Crystal; Space group; Functional; Result
Sr3Ag4Al4; I-43m; r²SCAN; "imaginary part of the interband dielectric function at 3 eV 7.7; imaginary part of the interband dielectric function at 5 eV 3.9"
CuAgZn2; P4/mmm; r²SCAN; "imaginary part of the interband dielectric function at 0.5 eV 12; imaginary part of the interband dielectric function at 0.75 eV 2.4; imaginary part of the interband dielectric function at 1 eV 0.90; imaginary part of the interband dielectric function at 1.25 eV 0.46; imaginary part of the interband dielectric function at 1.5 eV 0.43; imaginary part of the interband dielectric function at 2 eV 8.0"
SrPt2In2; C2/m; r²SCAN; "imaginary part of the interband dielectric function at 3 eV 6.2; imaginary part of the interband dielectric function at 5 eV 4.9"
ordered Ta0.75Nb0.25C; Cmmm; r²SCAN; "imaginary part of the interband dielectric function at 3 eV 6.4; imaginary part of the interband dielectric function at 5 eV 14"
Ag6ZnAl5; C2/m; r²SCAN; "imaginary part of the interband dielectric function at 0.5 eV 47; imaginary part of the interband dielectric function at 0.75 eV 32; imaginary part of the interband dielectric function at 1 eV 32; imaginary part of the interband dielectric function at 1.25 eV 36; imaginary part of the interband dielectric function at 1.5 eV 38; imaginary part of the interband dielectric function at 2 eV 32"
LiSrPdP2; I-4m2; r²SCAN; "imaginary part of the interband dielectric function at 3 eV 6.6; imaginary part of the interband dielectric function at 5 eV 7.0"
Eu4Sb2O; I4/mmm; r2SCAN+rVV10; "imaginary part of the interband dielectric function at 3 eV 9.0; imaginary part of the interband dielectric function at 5 eV 7.1"
V4WRu5; P4/mmm; r²SCAN; "imaginary part of the interband dielectric function at 3 eV 35; imaginary part of the interband dielectric function at 5 eV 13"
FeCo2Ni; P4/mmm; r²SCAN; "imaginary part of the interband dielectric function at 0.5 eV 27; imaginary part of the interband dielectric function at 0.75 eV 24; imaginary part of the interband dielectric function at 1 eV 19; imaginary part of the interband dielectric function at 1.25 eV 21; imaginary part of the interband dielectric function at 1.5 eV 25; imaginary part of the interband dielectric function at 2 eV 24"
NbVAl2; I4/mmm; r²SCAN; "imaginary part of the interband dielectric function at 3 eV 15; imaginary part of the interband dielectric function at 5 eV 7.8"
Zr2Ni6Zn; C2/m; r²SCAN; "imaginary part of the interband dielectric function at 3 eV 17; imaginary part of the interband dielectric function at 5 eV 8.1"
SrAgZn2Sn; Imm2; r²SCAN; "imaginary part of the interband dielectric function at 0.5 eV 25; imaginary part of the interband dielectric function at 0.75 eV 29; imaginary part of the interband dielectric function at 1 eV 16; imaginary part of the interband dielectric function at 1.25 eV 17; imaginary part of the interband dielectric function at 1.5 eV 19; imaginary part of the interband dielectric function at 2 eV 15"
YNiRhGa2; I-4m2; r²SCAN; "imaginary part of the interband dielectric function at 3 eV 7.7; imaginary part of the interband dielectric function at 5 eV 7.8"
MgZr3N; Pmmm; r²SCAN; "imaginary part of the interband dielectric function at 3 eV 12; imaginary part of the interband dielectric function at 5 eV 6.6"
LaPdAuSn; P-3m1; r²SCAN; "imaginary part of the interband dielectric function at 0.5 eV 86; imaginary part of the interband dielectric function at 0.75 eV 35; imaginary part of the interband dielectric function at 1 eV 16; imaginary part of the interband dielectric function at 1.25 eV 8.9; imaginary part of the interband dielectric function at 1.5 eV 7.9; imaginary part of the interband dielectric function at 2 eV 11"
Sr2Rh2Ge; Fdd2; r²SCAN; "imaginary part of the interband dielectric function at 3 eV 10; imaginary part of the interband dielectric function at 5 eV 5.4"
HfTi5Mn4; P4/mmm; r²SCAN; "imaginary part of the interband dielectric function at 3 eV 20; imaginary part of the interband dielectric function at 5 eV 9.7"
Y2Pd4AlGe3; P-4m2; r²SCAN; "imaginary part of the interband dielectric function at 0.5 eV 71; imaginary part of the interband dielectric function at 0.75 eV 38; imaginary part of the interband dielectric function at 1 eV 24; imaginary part of the interband dielectric function at 1.25 eV 18; imaginary part of the interband dielectric function at 1.5 eV 14; imaginary part of the interband dielectric function at 2 eV 12"
PdRh2S4; Fd-3m; r²SCAN; "imaginary part of the interband dielectric function at 3 eV 16; imaginary part of the interband dielectric function at 5 eV 5.9"
VMnRuPt; Pmmm; r²SCAN; "imaginary part of the interband dielectric function at 3 eV 24; imaginary part of the interband dielectric function at 5 eV 8.0"
CoIr2Zn; R3m; r²SCAN; "imaginary part of the interband dielectric function at 0.5 eV 67; imaginary part of the interband dielectric function at 0.75 eV 48; imaginary part of the interband dielectric function at 1 eV 46; imaginary part of the interband dielectric function at 1.25 eV 42; imaginary part of the interband dielectric function at 1.5 eV 40; imaginary part of the interband dielectric function at 2 eV 28"
ordered Hf0.5Ti0.5Pd; P4/mmm; r²SCAN; "imaginary part of the interband dielectric function at 3 eV 8.8; imaginary part of the interband dielectric function at 5 eV 12"
SrAuIn3; I4mm; r²SCAN; "imaginary part of the interband dielectric function at 3 eV 13; imaginary part of the interband dielectric function at 5 eV 3.6"
1H-CaAlSi; P-6m2; r²SCAN; "imaginary part of the interband dielectric function at 0.5 eV 0.00; imaginary part of the interband dielectric function at 0.75 eV 0.00; imaginary part of the interband dielectric function at 1 eV 5.0; imaginary part of the interband dielectric function at 1.25 eV 22; imaginary part of the interband dielectric function at 1.5 eV 9.5; imaginary part of the interband dielectric function at 2 eV 7.4"